Calculated properties

1. cubic ScS(100) on top of SiC(110) (F-43m): r2SCAN+rVV10 shortest nearest-neighbor distance across the interface 2.17 Å, interfacial dipole energy -2.79 eV
2. TaN(11-20) (P-6m2) on top of hexagonal ScAl3C3(0001): r2SCAN+rVV10 shortest nearest-neighbor distance across the interface 2.03 Å, interfacial dipole energy 2.31 eV
3. bcc Ta(110) on top of hexagonal GaN(11-20), fit 2: r2SCAN+rVV10 shortest nearest-neighbor distance across the interface 2.06 Å, interfacial dipole energy 0.833 eV
4. L21 Co2FeAl(111) on top of rhombohedral KSmS2(0001): r2SCAN+rVV10 shortest nearest-neighbor distance across the interface 2.79 Å, interfacial dipole energy 3.53 eV
5. orthorhombic Sr2Ge(100) on top of trigonal SiO2(10-10): r2SCAN+rVV10 shortest nearest-neighbor distance across the interface 2.40 Å
6. Im-3m W(100) on P-3m1 HfS2(0001), fit 2: r2SCAN+rVV10 shortest nearest-neighbor distance across the interface 2.38 Å, interfacial dipole energy -0.814 eV
7. cubic CoSi2(110) on top of cubic SiGe(110): r2SCAN+rVV10 shortest nearest-neighbor distance across the interface 2.30 Å, interfacial dipole energy 0.0808 eV
8. P63/mmc Hf(10-11) on I-42d CuAlS2(101): r2SCAN+rVV10 shortest nearest-neighbor distance across the interface 2.55 Å, interfacial dipole energy -0.333 eV
9. cubic TiRu(110) on top of cubic InP(110): r2SCAN+rVV10 shortest nearest-neighbor distance across the interface 2.49 Å, interfacial dipole energy 0.576 eV
10. fcc Ag(111) on top of trigonal Ge2Sb2Te5(0001), fit 2: r2SCAN+rVV10 shortest nearest-neighbor distance across the interface 2.79 Å, interfacial dipole energy 0.457 eV
11. orthorhombic YGe3(010) on top of oP10-CrB4(101): r2SCAN+rVV10 shortest nearest-neighbor distance across the interface 2.13 Å
12. fcc Au(110) on top of tetragonal Ga2AsP(100) [zincblende (110)]: r2SCAN+rVV10 shortest nearest-neighbor distance across the interface 2.35 Å, interfacial dipole energy 0.288 eV